DFT results

| Formula | Space group | Case | Theory | Remark | Result |
|---|---|---|---|---|---|
| trigonal HgCl₂ (corrosive sublimate) | P3̄m1 | - | rVV10 | doubtful: it includes the strain energy of another functional's geometry | ΔE (vs. Pnma phase) 17.37 meV per atom |
| hexagonal VS (vanadium(II) sulfide) | P6₃mc | - | RPA@PBEsol | doubtful: it includes the strain energy of another functional's geometry | ΔE (vs. Pnma phase) 469.0 meV per atom |
| cubic CSe₂ (carbon diselenide) | Pa3̄ | - | LAK | doubtful: it includes the strain energy of another functional's geometry | ΔE (vs. Pnma phase) 2.05 meV per atom |
| orthorhombic Bi (elemental bismuth) | Pnma | initial symmetry P21/m | PBEsol+D3(BJ) | doubtful: it includes the strain energy of another functional's geometry | ΔE (vs. Pnma phase) -0.06 meV per atom |
| TaNiGe | P-62m | - | LDA (VWN) | doubtful: it includes the strain energy of another functional's geometry | ΔE (vs. Pnma phase) 85.27 meV per atom |
| cubic MoCoSi | F4̄3m | - | DFT (r2SCAN) | - | ΔE (vs. Pnma phase) 255.3 meV per atom; VRH Poisson's ratio 0.322; isotropic aggregate V_P 6.830 km/s; transverse wave speed c_T in a polycrystalline solid 3.498 km/s; Debye characteristic temperature from elastic data 484.1 K |
| cubic ZrGe (zirconium monogermanide) | F4̄3m | - | PET-OMAD-S (machine-learned potential) | - | ΔE (vs. Pnma phase) 1200 meV per atom |
| rhombohedral CsPbBr₃ (caesium lead bromide) | R3̄c | - | r²SCAN-L | - | ΔE (vs. Pnma phase) 15.85 meV per atom |
| BiSF | P3m1 | - | rSCAN | doubtful: it includes the strain energy of another functional's geometry | ΔE (vs. Pnma phase) 59.15 meV per atom |
| hexagonal IrGe | P6₃/mmc | - | vdW-DF-cx | doubtful: it includes the strain energy of another functional's geometry | ΔE (vs. Pnma phase) 70.85 meV per atom |
| hexagonal ZrPdSi | P6₃mc | - | DFT (LDA) | doubtful: it includes the strain energy of another functional's geometry | ΔE (vs. Pnma phase) 145.5 meV per atom |
| NaCl-type stannous selenide | - | - | DFT (LDA) | doubtful: it includes the strain energy of another functional's geometry | ΔE (vs. Pnma phase) -6.90 meV per atom |
| hexagonal VNiGe | P6̄m2 | - | BEEF-vdW | doubtful: it includes the strain energy of another functional's geometry | ΔE (vs. Pnma phase) 67.81 meV per atom |
| TaCo | Immm | - | rSCAN | doubtful: it includes the strain energy of another functional's geometry | ΔE (vs. Pnma phase) 50.06 meV per atom |
| cubic NaTi₂O₄ | Fd3̄m | - | PBEsol+SOC | doubtful: it includes the strain energy of another functional's geometry | ΔE (vs. Pnma phase) 18.73 meV per atom |
| hexagonal HfPtGe | P6̄2m | - | WC | doubtful: it includes the strain energy of another functional's geometry | ΔE (vs. Pnma phase) 48.30 meV per atom |